DFT results

crystal	space group	theory	result
LaIn8	I4/mmm	DFT-r2SCAN	average La Bader charge 1.33 e; average In Bader charge -0.17 e
CaCoAgGe	P4/nmm	DFT-r2SCAN	average Ca Bader charge 1.39 e; average Co Bader charge -0.26 e; average Ag Bader charge -0.44 e; average Ge Bader charge -0.69 e
LaHfTaN3	P21/m	DFT-r2SCAN	average La Bader charge 1.63 e; average Hf Bader charge 2.12 e; average Ta Bader charge 1.71 e; average N Bader charge -1.82 e
ScTi	Pbcm	DFT-r2SCAN	average Sc Bader charge 0.98 e; average Ti Bader charge -0.98 e